First-principles data

- SrZrO3 perovskite (1 Zr_Sr + 1 Sr vacancy per 8 f.u.), most stable configuration found, relaxed to zero stress, Pmm2, apc ≤ bpc ≤ cpc: r2SCAN+rVV10 (remark: not checked against measurements; the cell is polar, so this may be a frozen ferroelectric's response; includes local shifts around the defects) ionic polarization P_ion (nominal charges) 12.0 μC/cm²
- (Nd, Al) co-substituted perovskite SrTiO3 (1 Nd on Sr sites and 1 Al on Ti sites per 8 formula units), SG P1, 1 SQS cell, unstressed, pc axes a ≤ b ≤ c: r2SCAN+rVV10 (remark: not checked against measurements; the cell is polar, so this may be a frozen ferroelectric's response; omits the quantum motion that keeps real SrTiO3 non-polar; includes local shifts around the defects) ionic polarization P_ion (nominal charges) 4.5 μC/cm²